First-principles data

Au2Pd2Pt3Ni in Fmm2
functional: MACE-MPA-0 (machine-learned potential)
volume: 15.7 Å³/atom